Calculated properties

compound, space group, functional, result
barium magnesium bismuth oxide (BaMg2Bi2O8), "R-3, #148", r2SCAN+D3(BJ)-ATM, cell volume per atom 14 Å3/atom
Zn2Zr3O8, C2/m, r2SCAN+D3(BJ)-ATM, calculated bandgap energy 3.9 eV